{"compound": "dissociation of adsorbed BHCl into adsorbed BCl and H on Ru(0001)", "method": "harmonic transition-state theory on RPBE//rev-vdW-DF2", "log10 kb (s⁻¹ per site, unit coverages) at 300 °C": 9.1}
{"compound": "reaction IrCp(CO)2* + H* → Ir(CO)2* + CpH* on Ir(211)", "method": "harmonic transition-state theory on rev-vdW-DF2", "remark": "this method missed its lab check on barriers; the saddle is only one stage's, and another may be higher; DFT didn't follow the whole path", "log10 kb (s⁻¹ per site, unit coverages) at 300 °C": 0.3}
{"compound": "reaction Ni(iPr-dad)2* → Ni(CH3CH(CH2)NCHCHNCH(CH3)CH3)(iPr-dad)* + H* on Ni-terminated δ-Ni2Si(100) (axes b < a < c)", "system": "iPr-dad: 1,4-diisopropyl-1,4-diazabutadiene", "method": "harmonic transition-state theory on RPBE//rev-vdW-DF2", "remark": "the barrier may be too low, as DFT didn't follow the whole path", "log10 kb (s⁻¹ per site, unit coverages) at 300 °C": 5.5, "log₁₀ of the surface reaction probability per collision from the gas phase at 300 °C": -17.4}
{"compound": "CHCHCCHCHC* decomposition to CCHCHCCHC* + H* on the Si termination of C49-TiSi2(021) in the a < c < b cell setting", "method": "harmonic transition-state theory on rev-vdW-DF2", "remark": "this method missed its lab check on barriers", "log10 kb (s⁻¹ per site, unit coverages) at 300 °C": 9.7}
{"compound": "formation of CH3* and adsorbed atomic carbon from CH3C* on silicon-terminated PtSi(011) in the b < a < c cell setting", "method": "harmonic transition-state theory on RPBE//rev-vdW-DF2", "log10 kb (s⁻¹ per site, unit coverages) at 300 °C": -7.6}
{"compound": "dissociation of adsorbed SiI3OCH3 into SiI2OCH3* and I* on Si-terminated TaSi2(10-12)", "method": "harmonic transition-state theory on optB88-vdW//rev-vdW-DF2", "remark": "the same calculation in rev-vdW-DF2 missed its lab check on barriers; the surface itself rearranges", "log10 kb (s⁻¹ per site, unit coverages) at 300 °C": -3.4}
{"compound": "surface reaction Si3H8* + Cl* → SiH3SiH2SiH2* + HCl* on the Si-terminated CoSi2(111) surface", "method": "harmonic transition-state theory on optB88-vdW//rev-vdW-DF2", "remark": "the same calculation in rev-vdW-DF2 missed its lab check on barriers; a pose with a barely broken bond is lower; a lower path, on which other bonds change too, may exist; DFT didn't follow the whole path", "log10 kb (s⁻¹ per site, unit coverages) at 300 °C": 4.0}
{"compound": "the reaction MoO(CH3)Cl3* + H* → MoOCl3* + CH4* on Mo(110)", "method": "harmonic transition-state theory on optB88-vdW//rev-vdW-DF2", "remark": "the same calculation in rev-vdW-DF2 missed its lab check on barriers; only an estimate, as no saddle converged; a reactant or product has no intact minimum", "log10 kb (s⁻¹ per site, unit coverages) at 300 °C": 0.7}
{"compound": "elementary step RhCl(PF3)2* + Si* → Rh(PF3)2* + SiCl* on Rh(211)", "method": "harmonic transition-state theory on optB88-vdW//rev-vdW-DF2", "remark": "the same calculation in rev-vdW-DF2 missed its lab check on barriers; the barrier may be far too high, as the path may not begin at the reactant's lowest pose; only an estimate, as no saddle converged; further bonds break past the saddle", "log10 kb (s⁻¹ per site, unit coverages) at 300 °C": 0.6}
{"compound": "surface reaction SiCl2F2_ads → SiClF2_ads + Cl_ads on NiSi(111), Ni/Si termination", "method": "harmonic transition-state theory on RPBE//rev-vdW-DF2", "log10 kb (s⁻¹ per site, unit coverages) at 300 °C": -4.3, "log₁₀ of the surface reaction probability per collision from the gas phase at 300 °C": -12.2}
{"compound": "the reaction SiBr3N(CH3)2* → N(CH3)2* + SiBr3* on Si-terminated tetragonal MoSi2(112)", "method": "harmonic transition-state theory on RPBE//rev-vdW-DF2", "remark": "only an estimate, as no saddle converged", "log10 kb (s⁻¹ per site, unit coverages) at 300 °C": -7.1, "log₁₀ of the surface reaction probability per collision from the gas phase at 300 °C": -16.0}
{"compound": "the reaction Rh(CH3C(O)CC(CH3)O)(acac)2* → Rh(acac)2* + CH3C(O)CC(CH3)O* on Al/Rh-terminated RhAl(110)", "system": "acac: acetylacetonate", "method": "harmonic transition-state theory on r²SCAN+rVV10//rev-vdW-DF2", "remark": "the same calculation in rev-vdW-DF2 missed its lab check on barriers; the barrier may be too low, as DFT didn't follow the whole path; the barrier may be far too high, as the path may not begin at the reactant's lowest pose; the saddle is mainly another motion than the bond's breaking", "log10 kb (s⁻¹ per site, unit coverages) at 300 °C": 1.1}
{"compound": "dissociation of Mo(NH3)(CO)* into Mo(CO)* and NH3* on Mo/N-terminated β-Mo2N(001)", "method": "harmonic transition-state theory on RPBE//rev-vdW-DF2", "remark": "the program warned about an electronic state", "log10 kb (s⁻¹ per site, unit coverages) at 300 °C": 5.8}
{"compound": "dissociation of adsorbed CH2N into HCN* and H* on Si-terminated t-WSi2(112) (tetragonal)", "method": "harmonic transition-state theory on r²SCAN+rVV10//rev-vdW-DF2", "remark": "the same calculation in rev-vdW-DF2 missed its lab check on barriers; the surface itself rearranges; the barrier may be too low, as DFT didn't follow the whole path", "log10 kb (s⁻¹ per site, unit coverages) at 300 °C": 2.3}
{"compound": "reaction TiI4* + Al* → TiI3* + AlI* on Al-terminated γ-TiAl(110)", "method": "harmonic transition-state theory on optB88-vdW//rev-vdW-DF2", "remark": "the same calculation in rev-vdW-DF2 missed its lab check on barriers; DFT didn't follow the whole path", "log10 kb (s⁻¹ per site, unit coverages) at 300 °C": -6.6}
{"compound": "the reaction Ta(C2H5)Cl4* → TaCl4* + C2H5* on Al-terminated Al3Ta(110)", "method": "harmonic transition-state theory on RPBE//rev-vdW-DF2", "remark": "the program warned about an electronic state", "log10 kb (s⁻¹ per site, unit coverages) at 300 °C": -0.7}
{"compound": "surface reaction NH3* + Br* → NH2* + HBr* on the Al-terminated Al3Ti(110) surface", "method": "harmonic transition-state theory on r²SCAN+rVV10//rev-vdW-DF2", "remark": "the same calculation in rev-vdW-DF2 missed its lab check on barriers; a lower path, on which other bonds change too, may exist", "log10 kb (s⁻¹ per site, unit coverages) at 300 °C": 8.5}
{"compound": "reaction CNH2* → NH2* + C* on Si-terminated TiSi(210) (axes b < c < a)", "method": "harmonic transition-state theory on rev-vdW-DF2", "remark": "this method missed its lab check on barriers; the surface itself rearranges", "log10 kb (s⁻¹ per site, unit coverages) at 300 °C": 0.4}
{"compound": "reaction MoH2Cp2* → MoH2(cyclo[CCHCHCHCH])(Cp)* + H* on Si-terminated Mo3Si(110)", "method": "harmonic transition-state theory on RPBE//rev-vdW-DF2", "log10 kb (s⁻¹ per site, unit coverages) at 300 °C": 2.4, "log₁₀ of the surface reaction probability per collision from the gas phase at 300 °C": -8.3}
{"compound": "reaction AlH(Me-amd)* → Al(Me-amd)* + H* on Al/Ir-terminated IrAl(110)", "system": "Me-amd: N,N'-dimethylacetamidinate", "method": "harmonic transition-state theory on optB88-vdW//rev-vdW-DF2", "remark": "the same calculation in rev-vdW-DF2 missed its lab check on barriers", "log10 kb (s⁻¹ per site, unit coverages) at 300 °C": 11.1}
{"compound": "surface reaction Al(C2H5)3* + CoCl2* ⟶ Al(C2H5)3Cl* + CoCl* on the Al/Co-terminated CoAl(110) slab", "method": "harmonic transition-state theory on RPBE//rev-vdW-DF2", "remark": "the program warned about an electronic state; only an estimate, as no saddle converged", "log10 kb (s⁻¹ per site, unit coverages) at 300 °C": 13.1}
{"compound": "Al(CH3)Br2(a) → AlBr2(a) + CH3(a) on the tungsten (110) surface", "method": "harmonic transition-state theory on rev-vdW-DF2", "remark": "this method missed its lab check on barriers; a bond is so stretched that an adsorbate may be little more than its pieces; only an estimate, as no saddle converged; a reactant or product has no intact minimum", "log10 kb (s⁻¹ per site, unit coverages) at 300 °C": -7.1}